DFT results

Q: What does r2SCAN+SOC give for Ag2MgBa3(110) surface (P4/mmm) (8.6 Å thick layer)?
A: The calculated band gap is 0.00 eV.

Q: What does LDA give for Y3AsS2(10-10) surface (P-3m1) (6.8 Å thick layer)?
A: The calculated band gap is 0.00 eV.

Task: estimate the HSE06 result for AgAuMg2 (Fm-3m).
Answer: calculated band gap 0.00 eV

Q: What does HSE06 give for In3Sc2YTe6 (C2/m) (remark: doubtful: so small a gap may close between the k-points)?
A: The calculated band gap is 0.05 eV.

Task: estimate the HSE06 result for Sn2FeHf6 (P-62m).
Answer: calculated band gap 0.00 eV

Task: estimate the HSE06+D3(BJ) result for a sheet of YPSe4 (P-1) (1 layer).
Answer: calculated band gap 2.39 eV

Task: estimate the PBEsol result for tetragonal Ru2Si3 (P-4c2).
Answer: calculated band gap 0.37 eV
Experiment gives it a band gap of 0.44 eV (tetragonal (high-temperature), high-temperature phase, from resistivity, resistivity vs temperature).

Q: What does PBEsol give for LaCoAl (Pbcm)?
A: The calculated band gap is 0.00 eV.

Q: What does vdW-DF2 give for cadmium monoxide(0001) surface (P63/m) (3.7 Å thick layer)?
A: The calculated band gap is 1.40 eV.
When bulk CdO (Fm-3m) is measured, the optical gap is 2.5 eV.

Q: What does HSE06 give for Sn4NiCo(11-20) surface (R-3m) (8.7 Å thick layer)?
A: The calculated band gap is 0.00 eV.

Task: estimate the HSE12 result for Fe2Si8As3P5 (P1).
Answer: calculated band gap 1.98 eV

Task: estimate the r2SCAN result for Y2Sc2Cu4O4Te3Se (I4mm).
Answer: calculated band gap 0.85 eV

Q: What does HISS+SOC give for GaNi2Ge2(100) surface (Pmmn) (8.0 Å thick layer)?
A: The calculated band gap is 0.00 eV.

Task: estimate the HSE06 result for BiInMnZr6 (P-6).
Answer: calculated band gap 0.00 eV

Q: What does DD-RSH-CAM give for InAl4N4As (I-4)?
A: The calculated band gap is 2.73 eV.

Q: What does HSE12 give for Hg2MgS3(100) surface (Cmc21) (12.3 Å thick layer)?
A: The calculated band gap is 2.69 eV.

Q: What does HSE06 give for a slab model of the (100) surface of MoTa3 (approximately 9 Å thick, {110} in cubic notation, with vanadium replacing the outermost molybdenum)?
A: The calculated band gap is 0.00 eV.

Task: estimate the HSE06 result for MnBa2O4(100) surface (I4/mmm) (9.8 Å thick layer) (remark: not the ground state).
Answer: calculated band gap 0.00 eV

Q: What does PBEsol give for SnInPt2Ba(010) surface (P21/m) (4.7 Å thick layer)?
A: The calculated band gap is 0.00 eV.

Q: What does HSEsol give for cobalt monoboride (Cmcm)?
A: The calculated band gap is 0.00 eV.
As measured, CoB (Pnma) has a band gap of 0 eV (a metal, no gap).

Task: estimate the HSE06 result for NiPd2(001) surface (I4/mmm) (16.3 Å thick layer).
Answer: calculated band gap 0.00 eV

Task: estimate the DSH result for Rb3CsTe2Cl8Br4 (P-4m2).
Answer: calculated band gap 4.36 eV

Task: estimate the HISS result for HfTaSe2Te2 (C2/m).
Answer: calculated band gap 0.00 eV

Task: estimate the HSE12s result for the (10-10) surface of Au2Ag7 (P-62m) (6.9 Å film).
Answer: calculated band gap 0.00 eV